First-principles data

Task: estimate the r²SCAN+rVV10 result for OH adsorbed at the bare (001) face of monoclinic HfO₂ (coverage 0.95 per nm², intact) (remark: the surface is metastable, as it has a lower form; a bond of the surface opens).
Answer: d_min(O_ads-Hf_surf) 2.12 Å and largest change in O–H bond distance upon adsorption -0.009 Å